CrSi2 in I4/mmm, (110) surface, 10.9 Å film | PW91 (remark: doubtful: it includes the strain energy of another functional's geometry) | E_surf: 2.07 J m-2
MgGeN₂ in P3m1, (11-20) facet, film thickness 6.5 Å | PET-OMat-S (machine-learned potential) | E_surf: 1.10 J m-2
NiFe in C2/m, (001) facet, film thickness 17.0 Å | vdW-DF-C09 (remark: doubtful: it includes the strain energy of another functional's geometry) | E_surf: 3.31 J m-2
δ-Ni₂Si, (100) facet, film thickness 4.9 Å | DFT-PBEsol | E_surf: 2.12 J m-2
AuCuSn₈ in C222, (010) facet, film thickness 11.8 Å | PET-MAD-S 1.6 (machine-learned potential) | E_surf: 0.36 J m-2
RbKBrI in P4/mmm, (110) surface, 14.1 Å film | DFT-PBEsol (remark: doubtful: it includes the strain energy of another functional's geometry) | E_surf: 0.10 J m-2
In₃P₂Sb in I-4m2, (100) facet, film thickness 4.3 Å | DFT-PBEsol | E_surf: 0.47 J m-2
InAlPAs in P3m1, (11-20) facet, film thickness 8.2 Å | PBE+D3(BJ) (remark: doubtful: it includes the strain energy of another functional's geometry) | E_surf: 0.78 J m-2
NbC in F-43m, (110) surface, 5.1 Å film | PET-MAD-S 1.6 (machine-learned potential) | E_surf: 2.20 J m-2; vs measured: NbC (Fm-3m): mean surface energy = 2.35 J/m²
θ-Al2O3 in C2/m, (100) surface, 22.9 Å film | PBE+D3(BJ) (remark: doubtful: it includes the strain energy of another functional's geometry) | E_surf: 1.02 J m-2; vs measured: Al2O3 (phase not stated): mean surface energy = 0.905 J/m² (face)
MgSb2 in P21/m, (010) surface, 6.1 Å film | PET-OMat-S (machine-learned potential) | E_surf: 0.34 J m-2
TaW₂ in Fmmm, (010) facet, film thickness 6.9 Å | DFT-PBE | E_surf: 3.08 J m-2
Ga₂Te₅ in I4/m, (100) facet, film thickness 7.9 Å | DFT-r2SCAN | E_surf: 0.18 J m-2
Hg₂SeTe in R3m, (11-20) facet, film thickness 9.0 Å | DFT-PBE (remark: doubtful: it includes the strain energy of another functional's geometry) | E_surf: 0.08 J m-2
Sn₂SeTe in R-3m, (11-20) facet, film thickness 6.6 Å | DFT-PBE | E_surf: 0.41 J m-2
rock-salt ZrN in Fm-3m, (001) surface, 20.4 Å film | DFT-PBEsol | E_surf: 1.57 J m-2
L10 MnGa in P4/mmm, (110) surface, 3.8 Å film | CHGNet 0.3.0 (machine-learned potential) | E_surf: 0.80 J m-2
MgCdZn₂Te₄ in Cm, (010) facet, film thickness 11.0 Å | DFT-PBEsol | E_surf: 0.31 J m-2
MgCd₂Zn₃O₆ in P31m, (10-10) facet, film thickness 5.1 Å | DFT-PBE | E_surf: 0.78 J m-2
Y3C2I in P-3m1, (11-20) surface, 5.6 Å film | DFT-PBE | E_surf: 1.34 J m-2
α-Bi₂O₃, (010) facet, film thickness 8.1 Å | r²SCAN+rVV10 (remark: doubtful: it includes the strain energy of another functional's geometry) | E_surf: 0.51 J m-2
rock-salt GeC, (001) facet, film thickness 19.5 Å | r²SCAN+D3(BJ) (remark: doubtful: it includes the strain energy of another functional's geometry) | E_surf: 1.12 J m-2
MgZnO₂ in R-3m, (11-20) facet, film thickness 9.1 Å | DFT-PBE | E_surf: 1.68 J m-2
rock-salt LiBr, (001) facet, film thickness 16.5 Å | PET-OMat-S (machine-learned potential) | E_surf: 0.09 J m-2